Calculated properties

cubic K3 Mo1 Te4 (I-43m)
functional: MACE-MPA-0 (machine-learned potential)
minimum optical phonon frequency ω_min at the Γ point (imaginary modes negative): 44.58 cm^-1

CdS (I-4m2), on the lattice of MnS
functional: r2SCAN+SOC
conduction-band effective mass: 0.17 m_e
experimental value: unstrained CdS (P63mc): electron mass = 0.21 m_e (average weighted mass)

rhombohedral As1 In1 P1 Sb1 (R3m), under 1 GPa pressure
functional: r2SCAN+rVV10
dilatation ΔV/V: -3.594 %

RbGdS2 (P63/mmc)
functional: PBEsol
largest on-site spin moment: 6.776 μB

C12H9NOS2 (P21/c), at 1 GPa
functional: HISS
calculated lowest direct bandgap: 3.828 eV
harmonic mean of the directional hole effective masses: 1.630 m_e

KBaP (F-43m), -2.4% biaxial strain in the (110) plane
functional: AK13
conduction-band effective mass: 1.39 m_e

trigonal Mg1 Mn2 O8 (P-3m1)
functional: r2SCAN+D3(BJ)
conduction-band effective mass: 3.18 m_e

orthorhombic Al3 Co3 Mo1 Ta1 (Pmm2)
functional: MACE-MPA-0 (machine-learned potential)
volume per atom: 13.5 Å3/atom